Simulation summary

[LAK on r2SCAN geometries] amorphous In-Ga-Zn oxide (In:Ga:Zn = 10:1:1), In atom (bonded to 6 O; 3.73 Å from the defect) at an O vacancy holding one H (charge +1; as H on metal; the missing O was bonded to 4 In; nearest metals In at 2.2 Å, In at 2.2 Å, In at 2.3 Å, In at 2.3 Å and In at 3.4 Å) (remark: such values missed their lab check, which had only other elements; a learned potential made the glass): ¹¹⁵In nuclear quadrupole coupling constant (C_Q) = -218 MHz
[PBEsol ΔSCF on r2SCAN+rVV10 geometries] low-cristobalite SiO2 (101) facet carrying trimethylsilyloxy groups at 2.4/nm² and OH at 2.4/nm², C atom (in C6H10; bonded to 2 C, and to Si of the surface) of reacted 3-hexyne (turned into C7H13 (with CH3 from the slab, on Si)), surface concentration Γ = 0.61 nm⁻² (remark: not checked against measurements; one of several forms of this termination; other products may be lower): core-level C 1s binding-energy shift (relative to C bonded to 2 C in gaseous hexyne) = -1.56 eV
[r2SCAN with semicore states] low-density a-InGaZnO4 (ρ = 5.24 g/cm³), Ga atom (bonded to 4 O at 1.82 to 1.96 Å), defect-free quenched configuration #3 (remark: such values missed their lab check; a learned potential made the glass): NQCC C_Q for Ga-71 = 24.8 MHz
[PBEsol] vacancy-compensated Mg-doped Pca2₁ ZrO2, Mg on 3.12% of cation sites and vacancies on 1.56% of O sites, single-domain (001) epitaxial film at -1% in-plane biaxial strain, single Zr31MgO63 SQS, 1 ∥ long axis, 3 ∥ polarization defined relative to the fluorite phase (remark: not checked against measurements): e33 = -1.04 C m⁻², e31 = -0.88 C m⁻², e32 = -1.72 C m⁻², e15 = -0.12 C m⁻², e24 = 0.83 C m⁻²
[r2SCAN-D4/SMD//B3LYP-D4] aqueous etch step in which water breaks the Si-O bond of the Ga-silicate cluster Si(OH)3-OGa(OH)2(H2O) with the aid of H3PO4, plus 3 explicit H2O, etchant conc. 1 M, proceeding associatively (remark: this method missed its lab check; the metal has fewer neighbors than in many solids, so may react far more easily than its film; the metal may hold too few waters; forms with a further bridge, which can be much lower, were left out): activation free energy at 25 °C (largest rise from the reactants or any earlier minimum) = 77.6 kJ/mol, log10 of the reaction rate per bond in 1/s from the Eyring equation at 25 °C with 1 M etchant = -0.8
[r2SCAN + harmonic transition-state theory] an O vacancy near the interface of amorphous HfO2 on amorphous SiO2, 2.0 Å into the amorphous HfO2 from interface 1, total charge +1, reaction: H in the O vacancy → the vacancy + H on a nearby anion (remark: one path at one site in one model; only H's modes are counted; no tunnelling; not checked against measurements): hydrogen-to-deuterium isotope effect on the forward reaction rate at 125 °C = 1.8, hydrogen-to-deuterium isotope effect on the forward reaction rate at 400 °C = 1.6
[harmonic transition-state theory on optB88-vdW//rev-vdW-DF2] the reaction CH3CHCH* + O* → CH3CHC* + OH* on Co(0001) (remark: the same calculation in rev-vdW-DF2 missed its lab check on barriers): base-10 logarithm of the per-site forward rate constant in s⁻¹ at 200 °C and unit coverages = 3.2, base-10 logarithm of the per-site forward rate constant in s⁻¹ at 300 °C and unit coverages = 5.0, base-10 logarithm of the per-site forward rate constant in s⁻¹ at 400 °C and unit coverages = 6.2, log10 of the reverse rate constant in s⁻¹ at 300 °C, per site at unit coverages = 4.7
[LAK on r2SCAN geometries] a-InGaZnO (In:Ga:Zn = 1:1:2), Ga atom (bonded to 4 O at 1.82 to 1.86 Å), defect-free quenched configuration #2 (remark: such values missed their lab check; a learned potential made the glass): NQCC C_Q for Ga-71 = 17.5 MHz